{"formula": "hexagonal zinc(II) sulfide", "case": "(10-10) surface plane, 6.6 Å thick film", "xc": "GGA-PBE", "remark": "doubtful: it includes the strain energy of another functional's geometry", "surface energy σ [J/m^2]": 0.4}
{"formula": "TaIrSi", "sg": "Pnma", "case": "(010) surface, 3.8 Å film", "xc": "optB88-vdW", "electronic DOS in a window of about ±0.2 eV centered on the Fermi energy [states/eV per atom]": 0.788}